ScRuGe in P-62m (-2.4% biaxial strain in the (0001) plane) was studied in PBE (remark: doubtful), where its density of states within about 0.2 eV of the Fermi level equals 0.407 states/eV per atom. Within PBEsol, Al1 Tc2 in I4/mmm (-2.25% uniaxial strain along [001], other dimensions held) is found to have a density of states within about 0.2 eV of the Fermi level of 0.526 states/eV per atom, a mean Fermi velocity of 4.519 10⁵ m/s, an energy relative to the unstrained cell of 7.376 meV/atom and a uniaxial stress, positive in tension of -7.377 GPa. Within PW91, Be4PdZn in F-43m (on the lattice of Be4CuZn) is found to have a density of states within about 0.2 eV of the Fermi level of 0.166 states/eV per atom. LaZn in Pm-3m was studied in PBEsol, where its density of states within about 0.2 eV of the Fermi level equals 1.000 states/eV per atom, its mean Fermi velocity equals 4.309 10⁵ m/s, its Drude plasma energy (mean over directions) equals 5.067 eV and its resistivity times mean free path, ρλ (mean over directions) equals 10.76 10⁻¹⁶ Ω m². Within PBE, C4 Nb1 Si3 in P3m1 is found to have a density of states within about 0.2 eV of the Fermi level of 0.322 states/eV per atom. Within PBE, C1 Cu2 O1 V6 in P4/mmm (+1.5% biaxial strain in the (001) plane) is found to have a density of states within about 0.2 eV of the Fermi level of 1.079 states/eV per atom, an energy relative to the unstrained cell of 5.662 meV/atom and a mean in-plane stress, positive in tension of 4.972 GPa. Cu1 Ti1 in P4/nmm (-4.5% biaxial strain in the (001) plane, other dimensions held) was studied in r2SCAN, where its density of states within about 0.2 eV of the Fermi level equals 0.496 states/eV per atom and its mean Fermi velocity equals 4.644 10⁵ m/s. Within PBE+SOC, I1 Ni2 P1 in Cm (+3.6% biaxial strain in the (001) plane) is found to have a density of states within about 0.2 eV of the Fermi level of 0.715 states/eV per atom. C2 Ca3 Hf3 Pb2 in P4̄m2 (on the lattice of Ca3Hf3Sn2C2) was studied in r2SCAN, where its density of states within about 0.2 eV of the Fermi level equals 0.505 states/eV per atom. Within r2SCAN, FeB-type TiSi in Pnma (-3.6% uniaxial strain along [010]) is found to have a density of states within about 0.2 eV of the Fermi level of 0.316 states/eV per atom, an energy relative to the unstrained cell of 14.43 meV/atom and a uniaxial stress, positive in tension of -8.200 GPa. Within PBEsol, Ta3 V1 in P2/m is found to have a density of states within about 0.2 eV of the Fermi level of 1.456 states/eV per atom. When Mn1 Zn3 (α) is measured, the ordered moment is 2.5 μB (for Mn, neutron diffraction). Within PW91, Mn1 Zn3 in Cmmm (remark: not the ground state) is found to have a density of states within about 0.2 eV of the Fermi level of 0.603 states/eV per atom, a mean Fermi velocity of 4.059 10⁵ m/s, a spin polarisation near the Fermi level of -41.95 % and a largest spin moment on one atom of 2.725 μB. C4 Hf2 Mo1 Ti1 in C2/m (-1.5% uniaxial strain along [010]) was studied in PBEsol, where its density of states within about 0.2 eV of the Fermi level equals 0.343 states/eV per atom, its energy relative to the unstrained cell equals 3.950 meV/atom and its uniaxial stress, positive in tension equals -7.320 GPa. Hf2TiVN4 in P4mm (at 8 GPa) was studied in PBEsol, where its density of states within about 0.2 eV of the Fermi level equals 0.475 states/eV per atom. Ni1 Pd1 in R3̄m was studied in LDA, where its density of states within about 0.2 eV of the Fermi level equals 1.762 states/eV per atom, its mean Fermi velocity equals 2.680 10⁵ m/s, its spin polarisation near the Fermi level equals -73.90 % and its largest spin moment on one atom equals 0.785 μB. Within PBEsol, Mn2 Ni1 S1 Se2 in P3m1 is found to have a density of states within about 0.2 eV of the Fermi level of 0.443 states/eV per atom, a spin polarisation near the Fermi level of 28.40 % and a largest spin moment on one atom of 3.712 μB. Within RPBE, CsCl-type RuAl is found to have a density of states within about 0.2 eV of the Fermi level of 0.826 states/eV per atom and a mean Fermi velocity of 5.367 10⁵ m/s. rock-salt AlAs in Fm3̄m was studied in r2SCAN, where its density of states within about 0.2 eV of the Fermi level equals 0.351 states/eV per atom and its mean Fermi velocity equals 7.258 10⁵ m/s. In experiments on Ru (P63/mmc), the Young's modulus is 411.88 GPa. In experiments on Ru (hcp, P63/mmc), the shear modulus is 173 GPa. Ru in Fm3̄m was studied in r²SCAN+rVV10, where its density of states within about 0.2 eV of the Fermi level equals 1.026 states/eV per atom, its mean Fermi velocity equals 7.134 10⁵ m/s, its shear modulus (Hill average) equals 205.0 GPa, its Young's modulus (Hill average) equals 512.9 GPa, its elastic constant C11 equals 521.4 GPa and its elastic constant C12 equals 254.1 GPa. Co3PtNi3 in R3m was studied in revPBE, where its density of states within about 0.2 eV of the Fermi level equals 1.227 states/eV per atom, its spin polarisation near the Fermi level equals -73.85 % and its largest spin moment on one atom equals 1.710 μB. Within RPBE, Au1 In1 Sn3 in Cc is found to have a density of states within about 0.2 eV of the Fermi level of 0.376 states/eV per atom. delta′-NbN in P63/mmc was studied in PBE, where its density of states within about 0.2 eV of the Fermi level equals 0.205 states/eV per atom, its mean Fermi velocity equals 4.495 10⁵ m/s and its energy relative to the WC type structure equals 22.13 meV/atom. Within PBEsol, Ba1 Fe2 Hf1 O6 in P4/mmm is found to have a density of states within about 0.2 eV of the Fermi level of 0.515 states/eV per atom and a spin polarisation near the Fermi level of -54.22 %. C3 Hf2 N1 Ti2 in R3m (-0.8% uniaxial strain along [1-100]) was studied in PBE, where its density of states within about 0.2 eV of the Fermi level equals 0.185 states/eV per atom, its energy relative to the unstrained cell equals 1.023 meV/atom and its uniaxial stress, positive in tension equals -3.586 GPa. Mo1 S1 Te3 V1 in P3m1 (on the lattice of WMoSTe3) was studied in LDA (remark: doubtful), where its density of states within about 0.2 eV of the Fermi level equals 0.360 states/eV per atom and its spin polarisation near the Fermi level equals -13.36 %. Within PBEsol, Ga1 Sb1 in R3̄m (at 2 GPa) is found to have a density of states within about 0.2 eV of the Fermi level of 0.502 states/eV per atom and a mean Fermi velocity of 13.30 10⁵ m/s. Within r2SCAN, ordered NiP₀.₅As₀.₅ in P6̄m2 is found to have a density of states within about 0.2 eV of the Fermi level of 0.415 states/eV per atom. Within PBE, Ge2 Ir1 Ni1 in Pmn2₁ (+3% biaxial strain in the (001) plane, other dimensions held) (remark: doubtful) is found to have a density of states within about 0.2 eV of the Fermi level of 0.247 states/eV per atom. C1 Ge1 Pb1 S1 in P3m1 was studied in PBE+D3(BJ) (remark: doubtful), where its density of states within about 0.2 eV of the Fermi level equals 0.085 states/eV per atom. Within PBE, Ge1 Ni1 Pt3 Si3 in Pm (at 8 GPa) is found to have a density of states within about 0.2 eV of the Fermi level of 0.265 states/eV per atom. As2 Au1 Co1 in P3̄m1 (+3% biaxial strain in the (10-10) plane, other dimensions held) was studied in PBE, where its density of states within about 0.2 eV of the Fermi level equals 0.787 states/eV per atom, its mean Fermi velocity equals 3.671 10⁵ m/s, its energy relative to the unstrained cell equals 22.06 meV/atom and its mean in-plane stress, positive in tension equals 6.396 GPa. Mo1 S5 Zr1 in I4mm (at 2 GPa) was studied in PBE, where its density of states within about 0.2 eV of the Fermi level equals 0.492 states/eV per atom.